Simulation summary

| compound | case | theory | remark | result |
|---|---|---|---|---|
| amorphous HfO₂ with 6.7 OH/nm² | tetrakis(ethylmethylamido)hafnium adsorbed on a full inhibitor layer of acetylacetone (enol) (bound by Hacac + OH* → C5H7O2* + H2O; 3.3 per nm²), 1.19 nm² cell, gas at 10 Pa | transition-state theory on rev-vdW-DF2//r²SCAN+rVV10 | not checked against measurements; crowded by its periodic images; one patch of a glass that a learned potential made; with estimated vibrations | log10 of the equilibrium site occupancy (fraction of sites) by the intact molecule at 250 °C, neglecting reactions -10.8 |
| β-Ga₂O₃(010) slab with a fluorinated surface holding 11.6 F per nm² | ligand transfer F* + Si(CH3)4 → CH3* + SiF(CH3)3, which hands CH3 to a top Ga atom (originally bonded to 3 F and 2 O), 1.37 nm² cell | RPBE//r²SCAN+rVV10 | not checked against measurements; the surface is metastable, as it has a lower form | binding energy of the reactant on the surface before reaction (negative if bound) 0.48 eV; reaction energy before product desorption, relative to the separated reactants -0.44 eV; reaction energy from the separated reactants to the separated products, in the surface's lowest form found -1.00 eV |
| the gas-phase dissociative electron attachment e⁻ + RuCpMe → RuMe⁻ + Cp | - | B2GP-PLYP-D3(BJ)//ωB97X-D3(BJ) | not checked against measurements | minimum energy thermochemically required for the reaction at 0 K 3.59 eV |
| gas-phase reaction Al(CH3O)(CH3)2 → Al(CH3)2 + CH3O | - | a collision-limit estimate on r²SCAN-D4//PBE0-D3(BJ) with Lindemann falloff | not checked against measurements | lg(k_upper / s⁻¹) at 300 °C, 100 Pa of N₂ -23.6 |
| substitutional defect Zn_Mo in an unsupported 2H-MoTe₂ sheet one monolayer thick | - | dielectric-dependent range-separated hybrid r²SCAN | - | most stable charge state for EF at midgap 0.00 e; highest stable charge state 1 e; q_min (stable charge states) -2 e |
| gaseous CdCl | name: cadmium monochloride | binary-encounter-Bethe (BEB) theory on Hartree-Fock orbitals with an ωB97M-V threshold | not checked against measurements | total cross section for ionization by electron impact at 10 eV 0.201 Å²; total cross section for ionization by electron impact at 12 eV 0.630 Å²; total cross section for ionization by electron impact at 15 eV 1.90 Å²; total cross section for ionization by electron impact at 20 eV 3.56 Å²; total cross section for ionization by electron impact at 30 eV 5.74 Å²; total cross section for ionization by electron impact at 50 eV 7.46 Å² |
| Ta_Mo substitutional defect at the (112) symmetric [11̄0]-tilt grain boundary in C11b MoSi₂ | one solute atom per 0.82 nm² | RPBE | not checked against measurements | solute-induced change in the work of separation per solute atom in the Rice-Wang model, lowest-energy site on either fracture surface (negative = embrittling) 0.46 eV |
| gaseous GaMeBr | name: bromo(methyl)gallium | ωB97M-V//ωB97X-D3(BJ) | - | Ga 4s AO contribution to the ionized MO (vertical ionization) 30 %; Ga 4p AO contribution to the ionized MO (vertical ionization) 26 %; C 2p AO contribution to the ionized MO (vertical ionization) 16 %; Br 4p AO contribution to the ionized MO (vertical ionization) 16 %; fraction of the orbital vacated by vertical ionization not spanned by the occupied free-atom shells 7 %; rms radius of the orbital vacated by ionization without geometry relaxation 2.0 angstrom |
| amorphous InGaZnO₄ generated with a cooling rate of 3 K/ps | O atom (bonded to 2 In and 1 Ga; to 2 In, 1 Ga and 1 Zn without the defect; 3.67 Å from the defect) at an O vacancy (charge +2; the missing O was bonded to 2 Ga and 1 Zn; nearest metals Ga at 1.9 Å, Zn at 1.9 Å, Ga at 2.0 Å, Zn at 3.2 Å and Zn at 3.3 Å) | r2SCAN meta-GGA | such values missed their lab check; a learned potential made the glass | ¹⁷O quadrupole coupling C_Q (eQV_zz/h) 4.29 MHz; EFG asymmetry parameter η 0.36 |
| V_O in amorphous In-Ga-Zn-O (In:Ga:Zn = 3:2:1 at. ratio) | 174-atom sample no. 8 | HSE06 hybrid DFT | a learned potential made the glass; not checked against measurements | minimax barrier for long-range diffusion starting at the lowest-energy site, charge state +2 1.37 eV |
| silicon-I | substitutional magnesium, net spin 1 μB at charge -1 and 0 μB at charge -2 | HISS + one-dimensional multiphonon theory with HSE06 coupling | such values missed their lab check badly, and real capture can be far faster | electron capture cross-section σn at 300 K via direct multiphonon emission, defect charge q = -1 before capture 1.7e-17 cm² |
| amorphous Si3N4 with 4.3 NH2 and 4.3 NH per nm² | bis(ethylcyclopentadienyl)ruthenium adsorbed on a full inhibitor layer of butanoic acid (bound by nPrCOOH + NH2* → C4H7O2* + NH3; 4.3 per nm²), 1.16 nm² cell, gas at 10 Pa | transition-state theory on HSE06-D3(BJ)//r²SCAN+rVV10 | not checked against measurements; one patch of a glass that a learned potential made; the slab has a lower form; with estimated vibrations | log10 of the equilibrium site occupancy (fraction of sites) by the intact molecule at 250 °C, neglecting reactions -7.4 |